Within MACE-MPA-0 (machine-learned potential), CrMnSe4 in #12 (remark: doubtful: it includes the strain energy of another functional's geometry) is found to have a heat of formation of -0.46 eV/atom.
Within DFT (r2SCAN), TiNiCo2 in P4/mmm (remark: doubtful) is found to have a heat of formation of -0.29 eV/atom.
Within DFT (r2SCAN), Al5N2PAs2 in #44 is found to have a heat of formation of -0.78 eV/atom.
PdSnBi in #166 was studied in HSE06+D3(BJ), where its heat of formation equals -0.41 eV/atom.